1. bilayer CaBr2 in the CdI2 structure, parallel, AbC BcA stacked, site order: bottom to top, uppercase = anion: r2SCAN+rVV10 (remark: not checked against measurements) ΔE_stack vs. AbC AbC -2.51 meV per unit cell
2. ZrSSe (Se-Zr-S from the top) on PtSe2 halfway between AbC AbC and AbC BcA stacking, stacking listed bottom to top, anions in uppercase, layers strained to a common in-plane lattice constant: HSE06-D3(BJ) on r2SCAN+rVV10 geometries (remark: not checked against measurements; sensitive to the layer spacing, which this method didn't relax) ΔE_stack vs. AbC AbC 47.44 meV per unit cell
3. parallel bilayer of CdI2-type ZnBr2 on HfSe2 midway between AbC AbC and AbC BcA stacking, stacking listed bottom to top, anions in uppercase, layers strained to a common in-plane lattice constant: optB86b-vdW (remark: not checked against measurements; sensitive to the choice of valence shells) ΔE_stack vs. AbC AbC 18.12 meV per unit cell, van der Waals gap (distance between facing atomic planes) 3.281 Å
4. a bilayer of HfSSe (S-Hf-Se from the bottom) on HfS2 in AbC CaB stacking, sites lettered from the bottom, anions in capitals, strained to a common lattice: optB86b-vdW (remark: not checked against measurements; sensitive to the choice of valence shells) ΔE_stack vs. AbC AbC 74.70 meV per unit cell, van der Waals gap (distance between facing atomic planes) 3.493 Å
5. bilayer of CdI2-type ZnBr2 on ZrSe2 in parallel AbC BcA stacking (sites lettered from the bottom), stacking listed bottom to top, anions in uppercase, layers strained to a common in-plane lattice constant: r2SCAN+rVV10 (remark: not checked against measurements) ΔE_stack vs. AbC AbC 9.81 meV per unit cell, van der Waals gap (distance between facing atomic planes) 3.264 Å, change in electrostatic potential from the bottom vacuum to the top vacuum 55.7 mV, rigid-layer compressional mode frequency 29.4 cm-1, transferred electron density Δn (bottom layer → top layer) -1.45 ×10¹² cm⁻²
6. a bilayer of PtSSe (Se-Pt-S from the bottom) on PtSSe (S-Pt-Se from the bottom) midway between AbC AbC and AbC BcA stacking, sites lettered from the bottom, anions in capitals: optB86b-vdW (remark: not checked against measurements; sensitive to the choice of valence shells) ΔE_stack vs. AbC AbC 28.86 meV per unit cell, van der Waals gap (distance between facing atomic planes) 3.155 Å
7. bilayer of SnSSe (Se-Sn-S from the bottom) on SnSSe (S-Sn-Se from the bottom) in AbC BcA stacking, site order: bottom to top, uppercase = anion: rev-vdW-DF2 (remark: not checked against measurements; sensitive to the choice of valence shells) ΔE_stack vs. AbC AbC 22.46 meV per unit cell, van der Waals gap (distance between facing atomic planes) 3.147 Å
8. HfSSe (Se-Hf-S from the bottom) on SnS2 bilayer in AbC BcA stacking, stacking listed bottom to top, anions in uppercase, layers strained to a common in-plane lattice constant: DFT (LDA) (remark: not checked against measurements) ΔE_stack vs. AbC AbC 23.67 meV per unit cell, van der Waals gap (distance between facing atomic planes) 2.939 Å, change in electrostatic potential from the bottom vacuum to the top vacuum 165.1 mV, in-plane rigid-layer mode frequency 14.6 cm-1, rigid-layer compressional mode frequency 32.9 cm-1
9. ZrSSe stacked AbC CaB on a ZrS2 layer, its S side down and Se side up (S-Zr-Se), stacking listed bottom to top, anions in uppercase, layers strained to a common in-plane lattice constant: r2SCAN+rVV10 (remark: not checked against measurements) ΔE_stack vs. AbC AbC 74.09 meV per unit cell, van der Waals gap (distance between facing atomic planes) 3.560 Å, change in electrostatic potential from the bottom vacuum to the top vacuum -51.7 mV
10. a bilayer of PtSSe (Se-Pt-S from the bottom) on ZrS2 midway between AbC AbC and AbC BcA stacking, sites lettered from the bottom, anions in capitals, strained to a common lattice: r2SCAN+rVV10 (remark: not checked against measurements) ΔE_stack vs. AbC AbC 23.89 meV per unit cell, van der Waals gap (distance between facing atomic planes) 3.191 Å, change in electrostatic potential from the bottom vacuum to the top vacuum -649.7 mV
11. SnSSe (Se-Sn-S from the bottom) on SnS2 bilayer in AbC BcA stacking, stacking listed bottom to top, anions in uppercase, layers strained to a common in-plane lattice constant: rev-vdW-DF2 (remark: not checked against measurements; sensitive to the choice of valence shells) ΔE_stack vs. AbC AbC 19.99 meV per unit cell, van der Waals gap (distance between facing atomic planes) 3.102 Å
12. SnSSe (Se-Sn-S from the top) on PtSe2 halfway between AbC AbC and AbC BcA stacking, stacking listed bottom to top, anions in uppercase, layers strained to a common in-plane lattice constant: rev-vdW-DF2 (remark: not checked against measurements; sensitive to the choice of valence shells) ΔE_stack vs. AbC AbC 34.69 meV per unit cell, van der Waals gap (distance between facing atomic planes) 2.968 Å
13. parallel-stacked MgBr2 (top)/SnSe2 (bottom) bilayer in the AbC BcA configuration, stacking listed bottom to top, anions in uppercase, layers strained to a common in-plane lattice constant: DFT (LDA) (remark: not checked against measurements) ΔE_stack vs. AbC AbC 6.30 meV per unit cell, van der Waals gap (distance between facing atomic planes) 3.120 Å, change in electrostatic potential from the bottom vacuum to the top vacuum 141.9 mV, in-plane rigid-layer mode frequency 13.7 cm-1, rigid-layer compressional mode frequency 28.8 cm-1